Crystal & Symmetry & System & Theory & Electron effective mass m* [m_0] \\
\hline
In5AlP4As2 & Cm & +1% biaxial strain in the (001) plane & PBEsol & 0.04 \\
Sn$_4$S$_5$Se$_3$ & No. 156 & (0001)-plane biaxial strain: +3% & PBE+D3(BJ) & 0.34 \\